4H-silicon carbide, Ga$_\text{Si}$-Sc$_\text{Si}$ complex, ground-state configuration in each charge state by hybrid DFT (HSE06) (remark: the pair may not be bound; not checked against measurements) => relaxation volume (charge -2, Fermi level at the valence band top) 14.7 Å³, relaxation volume (charge -2, Fermi level at the conduction band bottom) 14.0 Å³, slope of the formation energy with tensile biaxial strain in the (001) plane (charge -2, Fermi level at the valence band top) -379 meV/%, slope of the formation energy with tensile strain under uniaxial stress along [100] (charge -2, Fermi level at the valence band top, minimum over orientations) -152 meV/%, slope of the formation energy with tensile strain under uniaxial stress along [100] (charge -2, Fermi level at the valence band top, maximum over orientations) -149 meV/%
the reaction Mo(N(CH3)2)4* + H* → Mo(N(CH3)2)3* + HN(CH3)2* on Mo/Si-terminated tetragonal MoSi2(110) by rev-vdW-DF2 (remark: the saddle is only one stage's, and another may be higher; DFT didn't follow the whole path) => Mo-N distance in the transition state (breaking bond) 2.42 Å, N-H distance in the transition state (forming bond) 1.39 Å, magnitude of the transition state's imaginary frequency (rigid slab) 1094 cm-1, net Bader charge on the adsorbate in the transition state -0.41 e, zero-point correction to the forward barrier 0.01 eV
amorphous In-Ga-Zn oxide (In:Ga:Zn = 3:1:1), In atom (bonded to 5 O; 2.75 Å from the defect) at interstitial H (charge +1; as a hydroxyl; nearest metals Zn at 2.3 Å, Zn at 2.5 Å, In at 2.6 Å, In at 2.8 Å and In at 2.8 Å) by DFT (r2SCAN) (remark: not checked against measurements; a learned potential made the glass; includes a lasting rearrangement of the glass; without the cell's charged background, about 0.2 eV higher per unit of positive charge; with the core hole its sign may differ) => initial-state In 1s binding-energy shift (relative to its element's mean in the defect-free film) -0.03 eV, initial-state In 1s binding-energy shift (relative to the same atom without the defect) -0.33 eV
hexagonal La2O3 [P-3m1], Hf on La's site next to Hf on La's site, charge -1, spin 1/2, about C1 symmetry, nucleus: La with 7 O at 2.31 to 2.79 Å, 3.84 Å from the atom with the most spin by hybrid DFT (HSE06) (remark: this charge is never the stable one; the cell is far too small for this state) => net spin on the atom (in its Voronoi cell) 0.005 electrons, net d spin on the atom (in its PAW sphere) 0.003 electrons, net f spin on the atom (in its PAW sphere) 0.002 electrons
amorphous InGaZnO4 (cooled at 3 K/ps), O atom (of a hydroxyl; neighbours Ga at 1.95 Å (which has 5 O), In at 2.12 Å (6 O); H at 0.982 Å; 0.98 Å from the defect) at interstitial H (charge +1; as a hydroxyl; nearest metals Ga at 2.3 Å, Ga at 2.6 Å, In at 2.8 Å, Zn at 2.9 Å and In at 3.0 Å), 1 eV broadening, energy scale calibrated to ZnO's measured peak by LAK with a full core hole on r²SCAN geometries (remark: not checked against measurements; a learned potential made the glass; includes a lasting rearrangement of the glass) => peak cross-section of the O K-edge absorption (1st of 2 peaks) 0.82 Mb, peak cross-section of the O K-edge absorption (2nd of 2 peaks) 1.40 Mb
rutile germanium dioxide [No. 136], Co$_\text{Ge}$ defect, total magnetic moment 0 μB for q = -1 and 1 μB for q = -2, metastable configuration at q = -2 by hybrid DFT (HSE06) (remark: a lower electronic state was found; such values missed their lab check) => emission width at 0 K (hole capture at charge -2) 0.66 eV
amorphous indium zinc oxide with an atomic In:Zn ratio of 5:1, O atom (bonded to 2 In and 2 Zn; 3.68 Å from the defect) at interstitial H (charge +1; as a hydroxyl; nearest metals Zn at 2.5 Å, Zn at 2.5 Å, In at 2.7 Å, In at 2.7 Å and In at 2.8 Å) by HSE06 on r²SCAN geometries (remark: such values missed their lab check; a learned potential made the glass) => quadrupole coupling C_Q of ¹⁷O 1.24 MHz
one zirconium atom on free-standing monolayer 1H-WS$_2$ with oxygen in place of one sulfur of the upper face by rev-vdW-DF2 on r²SCAN+rVV10 geometries (remark: the same calculation in r2SCAN+rVV10 missed its lab check; a lower state that displaces an atom of the sheet isn't counted) => binding energy (at its deepest site, against the free atom, positive if bound) 3.70 eV, energy relative to an adatom on the pristine sheet (at its deepest site) -1.21 eV
In diffusion along the (10-12)[1-210] symmetric tilt grain boundary in hcp Ru by DFT-PBEsol (remark: the same calculation in r2SCAN missed its lab check) => segregation energy from its most stable site in bulk Ru (negative if bound) -0.70 eV
gas-phase oxidative addition Ru(CH3)Cp(CO) + CH4 → RuH(CH3)2Cp(CO) by PW6B95-D3(BJ) on a saddle from the learned potential OrbMol-v2 (remark: not checked against measurements; DFT didn't confirm this saddle) => transition-state electronic energy relative to the separated reactants (singlet path, step 1 of 2) -12.3 kJ/mol
α-cristobalite SiO$_2$(101) with a single-silanol surface concentration of 4.9 × 10¹⁴ cm⁻², reaction O-H* + POCl3 → O-POCl2* + HCl (first ligand exchange), periodic cell with a 1.63 nm² cross section by r²SCAN+rVV10 => H-Cl distance at the transition state (a bond that the reaction forms) 1.80 Å, P-O distance at the transition state (a bond that the reaction forms) 1.76 Å, O-H distance at the transition state (a bond that the reaction breaks) 1.05 Å, P-Cl distance at the transition state (a bond that the reaction breaks) 2.40 Å
SiHCl$_3$* → SiCl$_3$* + H* on Br-precovered, Si-terminated NbSi$_2$(10-12) (6.5 Br/nm²), simulation cell of 1.53 nm² in the surface plane by rev-vdW-DF2 (remark: this method missed its lab check on clean surfaces' barriers; the barrier may be too high, as the path starts above the reactants' lowest state; the surface itself rearranges; the layer rearranges into a higher form than its reference, and a lower one may exist) => energy of the transition state relative to the gas-phase reactant 0.98 eV
Si2N2O [Cmc21], O on N's site, net spin 0 μB at charge +1 and 1 μB at charge 0 by DFT (r2SCAN) (remark: one charge is never the lowest (negative U); one vibration describes it poorly; from an extrapolated curve; such values missed their lab check) => Huang Rhys factor (charge 0, from the geometry of charge +1) 66
clean Ge(001)-2×1, band of the Ge-B stretch of BH2 bonded to two Ge (mixed with the skeletal bend at GeH bonded to B and two Ge; the higher in wavenumber of 2 such; one mode per cell) at the reacting site after the step BH3(g) → BH2* + H* (at the two atoms of one dimer (bare Ge and bare Ge)), 2.6 nm² cell by rev-vdW-DF2 (remark: other bonds also changed, which the equation doesn't show; the product may have lower forms) => harmonic wavenumber 560 cm-1
single Rh-for-Ni substitution 4.3 Å under the terminating Al plane of NiAl(100) by RPBE on rescaled rev-vdW-DF2 geometries (remark: the same calculation in rev-vdW-DF2 missed its lab check on pure metals; the clean slab may be magnetic) => substitution energy (Rh taken from solid Rh, Ni returned to ferromagnetic solid Ni) -0.69 eV
TiAlN$_2$ [No. 141], S$_\text{i}$ defect, S replaces N and the displaced N goes off-lattice (lowest-energy site), neighbours 3 Al/3 Ti/2 N by DFT (r2SCAN) => shortest S-Al distance 2.22 Å, shortest S-Ti distance 2.28 Å, shortest S-N distance 2.84 Å, distance of S from the nearest ideal N site (a vacated one) 0.08 Å
vanadium disilicide [No. 180], mode I cleavage on (10-11), C40-type structure, cut along a corrugated surface whose sides mesh by 0.03 Å, Si terminating both sides by DFT (r2SCAN) (remark: r2SCAN probably overstates the clean faces' magnetism; this cut was chosen for its relaxed work, and a flat one may break fewer bonds) => rigid separation energy (at a rigid opening of 1.4 Å) 3.826 J/m², rigid separation energy (at a rigid opening of 1.9 Å) 4.379 J/m², rigid separation energy (at a rigid opening of 2.6 Å) 4.662 J/m², rigid separation energy (at a rigid opening of 3.6 Å) 4.855 J/m², rigid separation energy (rigidly separated, far apart) 4.947 J/m²
α-alumina, Ge$_\text{Al}$-Hf$_\text{Al}$ complex, charge -2, atom: Hf with 6 O at 1.98 to 2.21 Å, part of the defect by HSE06 ΔSCF on r²SCAN geometries (remark: such values missed their lab check, which had only other elements; the frozen core may make Hf's shifts 10 to 20% too large; less sure, as charge may have moved towards the hole) => core-level Hf 4f binding-energy shift (relative to Hf on Al's site at charge +1) -2.87 eV
monoclinic zirconia, As$_\text{O}$ defect, O_3c site, defect charge +5, As relaxed to an interstitial-like position next to the vacated site, n$_{def}$ = 1×10²⁰ cm⁻³, without scattering by free carriers, averaged over x, y and z by PBEsol (partly with r²SCAN force constants) + T-matrix and Boltzmann transport (remark: the same calculation in r2SCAN missed its lab check on dopants that give free carriers; the defect's scattering is probably a little low; the host's anharmonic force constants fit less well than usual) => lattice thermal conductivity at 300 K (free paths limited by boundaries to 20 nm) 3.79 W/(m K), lattice thermal conductivity at 300 K (free paths limited by boundaries to 100 nm) 4.98 W/(m K), lattice thermal conductivity at 300 K (free paths limited by boundaries to 1000 nm) 6.31 W/(m K)
(100) slab in vacuum with 8 cation layers cleaved from bulk rock-salt GaN (space group Fm-3m), 2 adsorbed H$_2$O per face in a 2×2 cell (36 Å²) by r²SCAN on r²SCAN+rVV10 geometries (remark: not checked against measurements; it may have no barrier to the lower form; only metastable) => energy relative to the bulk wurtzite (P63mc) phase and free H2O at 0 K 731.6 meV per cation
amorphous In-Ga-Zn oxide (In:Ga:Zn = 3:2:1), Ga atom (bonded to 5 O; to 6 O without the defect; 3.68 Å from the defect) at interstitial H (charge -1; as H on metal; nearest metals Ga at 1.7 Å, In at 2.1 Å, In at 2.1 Å, In at 2.9 Å and Ga at 3.2 Å) by DFT (r2SCAN) (remark: such values missed their lab check; a learned potential made the glass; usually not the lowest form at this charge) => quadrupole coupling C_Q of ⁷¹Ga -17.6 MHz, field-gradient asymmetry η 0.78
fluorinated TiO$_2$(anatase)(001), 4.7 nm⁻² terminal F, loaded with 1.6 nm⁻² HF, lateral cell area of 1.28 nm² by r²SCAN+rVV10 (remark: a rebuilt layer, which a real surface needn't reach; from a provisional projection) => mean F-Ti ICOHP (added F bonded to 2 Ti) -3.45 eV, mean F-Ti bond order ICOBI (added F bonded to 2 Ti) 0.40
homogeneous gas reaction Hf(CH$_3$O)$_4$ + O → Hf(CH$_3$O)$_3$(HCHO) + OH (abstraction by O) by ωB97X-D3(BJ) => C-H distance (reacting bond in the first reactant) 1.10 Å, C-H Mayer bond order (reacting bond in the first reactant) 0.98, Hirshfeld charge on the Hf in the first reactant 0.88 e, Hirshfeld charge on the C at the reaction site in the first reactant -0.03 e
metathesis reaction SiH$_3$Br + AlH$_3$ → SiH$_4$ + AlH$_2$Br in the gas phase by PBE0-D3(BJ)//ωB97X-D3(BJ) (remark: not checked against measurements) => activation enthalpy at 298 K (from separated reactants, singlet path) -12.3 kJ/mol
OsAl [No. 221], zirconium diffusion by exchange with a vacancy, starting from an Zr_Os–V_Os pair, whose minimum-energy arrangement puts Zr on the Al sublattice by PBEsol on r²SCAN geometries (remark: the same calculation in r2SCAN missed its lab check; an upper bound) => activation energy of diffusion at a fixed vacancy concentration 2.94 eV
a shorted capacitor of polar (Pca21) Hf0.5Zr0.5O2 (001) between Hf-ended HfN(111) electrodes, 8 cation planes thick, ordered alloy, rock-salt HfN strained to fit the film, abrupt single-domain model, polarization counted from cubic fluorite, polarized from bottom to top, with one O moved from the film's outermost layer into the electrode at the bottom interface, one per 79 Å², neutral cell by spin-polarized r²SCAN+rVV10 on geometries relaxed without spin (remark: the same calculation in r2SCAN+rVV10 missed its lab check; the electrode is strained by up to 5.3%; the film became distorted at an interface) => energy to move that O into the electrode 6.74 eV
IrAl$_3$ [No. 194], Na$_3$As-type phase, under pure shear stress on (11-20) along [1-100] by RPBE (remark: not checked against measurements; the crystal gives way abruptly) => engineering shear strain at the peak stress 17.5 %
additional manganese atom in the amorphous HfSiO$_4$ matrix, net charge 0, mean of per-cell minimum-energy sites by DFT (r2SCAN) (remark: not checked against measurements; a learned potential made the glass) => solution energy (against bulk Mn) 0.94 eV, solution energy (against a free Mn atom) -2.29 eV
SiH$_3$CH$_3$* dissociating to SiH$_2$CH$_3$* + H* on Co/Si-terminated CoSi(100) at 2.6 acac/nm², 1.56 nm² cell, acac: acetylacetonate by rev-vdW-DF2 (remark: this method missed its lab check on clean surfaces' barriers; the top lies below the separated reactants or products) => activation barrier from the adsorbed reactant 0.10 eV, reverse activation barrier from the separately adsorbed products -0.05 eV
SnO$_2$ (amorphous), reaction Sn-O + CH3OH → Sn-OCH3 + H-O of one molecule with one Sn-O bond, in the product structure for one 1.93 Å bond of the attacked SnO5 unit, selected for low transition-state energy, the leaving O bridging 2 Sn at an angle of 141° by r²SCAN+rVV10 (remark: a learned potential made the glass; other bonds change too; the attacked bond doesn't fully break) => distance from the attacked Sn to the leaving O 2.19 Å, distance from the attacked Sn to the molecule's O 2.02 Å, distance from the molecule's O to the transferred H 2.60 Å, distance from the leaving O to the transferred H 1.00 Å
Si–N bond-breaking reaction of Si(NH$_2$)F$_2$-N(SiH$_3$)$_2$ (a cluster representing silicon nitride) with HF and HCl in water, associative mechanism, 3 additional explicit waters, preformed etchant complex at 1 mol/L by r²SCAN-D4/SMD//B3LYP-D4 (remark: this method missed its lab check) => Gibbs energy of the fourth intermediate relative to the separated reactants (adduct, 25 °C) -75.2 kJ/mol, Gibbs energy of the product complex relative to the separated reactants (25 °C) -84.4 kJ/mol
amorphous Zr2Al2O7, reaction Zr-O + HCl → Zr-Cl + H-O of one molecule with one Zr-O bond, at one 2.18 Å bond picked as typical, with the attacked Zr bonded to 7 O, and the leaving O to 1 Al and 3 Zr at angles of 99°, 99° and 131° to the bond by PBE0-D3(BJ) on r²SCAN+rVV10 geometries (remark: a learned potential made the glass) => calculated gap of the cell at Γ (before the molecule comes) 6.20 eV